Simulation summary

According to DFT (LDA), wurtzite ZnO co-doped with Li (4.17% of cation sites) and Y (4.17% of cation sites) (zero stress, single Zn44Li2Y2O48 SQS, monodomain state) (remark: not checked against measurements) has a C11 of 204 GPa, a C12 of 129 GPa, a C13 of 118 GPa, a C33 of 201 GPa and a C44 of 36 GPa.